DFT results

HSE06 gives substitutional tin (Sn_Ga) near the interface in an amorphous Al2O3-on-InGa3Zn2O8 stack, both layers amorphous (0.7 Å into the amorphous InGa3Zn2O8 from interface 1, at a site bonded to 4 O) (remark: one site in one model; shallow levels aren't counted; includes a wider rearrangement of the stack) a stable charge with the Fermi level at the VBM of amorphous InGa3Zn2O8 of 1 e and a stable charge with the Fermi level at the CBM of amorphous InGa3Zn2O8 of -1 e.
HSE06 gives substitutional indium (In_Hf) near the interface in an amorphous HfO2-on-InGa3Zn2O8 stack, both layers amorphous (2.2 Å into the amorphous HfO2 from interface 2, at a site bonded to 6 O) (remark: one site in one model; shallow levels aren't counted) a stable charge with the Fermi level at the VBM of amorphous InGa3Zn2O8 of 1 e and a stable charge with the Fermi level at the CBM of amorphous InGa3Zn2O8 of -1 e.